Computed values

- substitution step from [SiF3(OH)2]⁻ to [SiF4(OH)]⁻ in water (HF consumed, H2O released): ωB97M-V/SMD//B3LYP-D4 with no outer waters (remark: not checked against measurements, and ωB97M-V/SMD's mean absolute error on binding constants is 8.1 log units) logarithm of the equilibrium constant (log_10 K) at 25 °C 6.8, standard reaction free energy ΔG° at 25 °C -38.9 kJ mol⁻¹
- SiI2 adsorbed on Cu(111): rev-vdW-DF2 (remark: this method missed its lab check; some starts fell apart, so it may be short-lived) adsorption energy E_ads (negative = bound) -2.28 eV, ΔE_form with HI, SiH4 and H2 gases as the energy reference -2.36 eV
- (10-14) MgCl2 surface, reaction Mg* + Cl* + C2H6(g) → Mg(C2H5)* + HCl(g) at a top Mg atom (originally bonded to 5 Cl), 1.56 nm² cell: r²SCAN+rVV10 (remark: not checked against measurements) ligand-uptake reaction energy 2.93 eV
- shorted SrRuO3(001)/KNbO3(001)/SrRuO3(001) MFM stack (tetragonal P4mm ferroelectric, SrO electrode termination), 17 cation planes thick, ending in NbO2, cubic perovskite SrRuO3 strained to fit the film, abrupt single-domain model: LDA on r²SCAN+rVV10 geometries (remark: the same calculation in r2SCAN+rVV10 missed its lab check; carriers spilled into the film in r2SCAN+rVV10, so barriers and fields reflect a pinned band edge, not the interface; includes any change in the interface's bonding) ΔφBn on switching P from pointing toward the electrode to pointing away from it 0.52 eV